Calculated properties

hydroxylated m-HfO2(-111) slab with 2.3 singly coordinated and 2.3 bridge-bonded OH groups per nm² of surface, Hf atom (in C8H13HfO; bonded to O and 6 C, and to 2 O of the surface) of the adsorbed product of the step O-H* + Hf(MeCp)2Me(OMe) → O-Hf(MeCp)Me(OMe)* + MeCpH, adsorbate coverage of 0.76 per nm² | PBEsol ΔSCF on r²SCAN+rVV10 geometries (remark: its lab check passed, but had no case like this; the product may have lower forms; less sure for a transition metal in a compound) | Hf 4f7/2 BE shift from the substrate signal: -0.25 eV